hydroxylated α-Al2O3(0001), with 15.3 bridging OH per nm², O atom (bonded to C and Ti; accepting an H bond from O; one of 4 alike) of intact adsorbed Ti(OEt)4, coverage 0.73 per nm² by r2SCAN+rVV10 -> O–C bond length 1.42 angstrom, O–Ti bond length 1.84 angstrom, accepted H-bond length (H···acceptor, O donor) 1.84 angstrom, height above the topmost non-hydrogen atom of the adsorbate-free surface 2.2 angstrom
TaN(100) (cubic, clean, distorted), O atom (bonded to C and Al, and to Ta of the surface) of intact adsorbed AlMe2(OiPr), 0.65 nm⁻² coverage by r2SCAN+rVV10 (remark: the thin slab distorts; the surface is metastable, as it has a lower form) -> O–C bond length 1.44 angstrom, O–Al bond length 1.82 angstrom, adsorbate–surface O–Ta bond length 2.14 angstrom, height above the topmost non-hydrogen atom of the adsorbate-free surface 1.6 angstrom
hydroxylated β-Ga2O3(010) surface with 5.8 terminal and 5.8 bridging OH groups per nm², O atom (in C2H5O; bonded to C, and to Ga of the surface; accepting an H bond from O) of the adsorbed product of the step OH* + EtOH → OEt* + H2O, 0.73 nm⁻² coverage by r2SCAN+rVV10 (remark: the product may have lower forms) -> O–C bond length 1.42 angstrom, adsorbate–surface O–Ga bond length 1.86 angstrom, accepted H-bond length (H···acceptor, O donor) 1.61 angstrom, height above the topmost non-hydrogen atom of the adsorbate-free surface -0.4 angstrom
pristine monoclinic ZrO2(-111), O atom (bonded to C; 2.9 Å above the adsorbate-free surface's top heavy atom; one of 2 alike) of intact adsorbed W(CO)6, 0.75 nm⁻² coverage by r2SCAN+rVV10 -> O–C bond length 1.15 angstrom
β-Si3N4 (0001) facet functionalized with NH2 at 6.0/nm² and NH at 6.0/nm², O atom (in C5CrO5; bonded to C; 5.1 Å above the adsorbate-free surface's top heavy atom) of the adsorbed product of the step Cr(CO)6 → Cr(CO)5* + CO, 0.67 nm⁻² coverage by r2SCAN+rVV10 (remark: the product may have lower forms) -> O–C bond length 1.15 angstrom
clean Mo(110), O atom (bonded to C, and to 3 Mo of the surface) of intact adsorbed 2,2,6,6-tetramethyl-3,5-heptanedione (enol), 0.65 nm⁻² coverage by r2SCAN+rVV10 -> O–C bond length 1.42 angstrom, shortest O(adsorbate)–Mo(surface) bond length 2.10 angstrom, maximum bond length r_max(O–Mo_surf) 2.56 angstrom, height above the topmost non-hydrogen atom of the adsorbate-free surface 1.6 angstrom
hydroxylated rutile SnO2(110) slab, 4.7 terminal OH and 4.7 μ-OH per nm², O atom (in C2F3O2; bonded to C; accepting an H bond from O) of the adsorbed product of the step OH* + CF3COOH → O2CCF3* + H2O, 0.78 nm⁻² coverage by r2SCAN+rVV10 (remark: the product may have lower forms) -> O–C bond length 1.22 angstrom, accepted H-bond length (H···acceptor, O donor) 1.53 angstrom, height above the topmost non-hydrogen atom of the adsorbate-free surface 1.2 angstrom
bare C54-TiSi2(001), O atom (bonded to C, and to Ti of the surface) of intact adsorbed COS, coverage 0.64 per nm² by r2SCAN+rVV10 (remark: the thin slab distorts; the surface is metastable, as it has a lower form; partly dissociated, with a bond stretched by over 18%) -> O–C bond length 1.31 angstrom, adsorbate–surface O–Ti bond length 1.98 angstrom, height above the topmost non-hydrogen atom of the adsorbate-free surface 1.8 angstrom